Within r²SCAN+rVV10, a w-Al0.67Sc0.33N(0001) capacitor (Pt(111) electrodes, shorted, V = 0) (8 cation planes thick, ordered alloy with zigzag chains of the rarer cation, fcc Pt strained to fit the film, abrupt single-domain model, polarized from bottom to top, with one added H atom in the layer of cation plane 7 from the bottom, one per 55 Å², neutral cell, planes counted from the interface that the polarization points away from) (remark: not checked against measurements) is found to have a mean cation Bader charge q_Bader in cation plane 7 of 2.23 e and a mean cation Bader charge q_Bader in cation plane 8 of 2.18 e.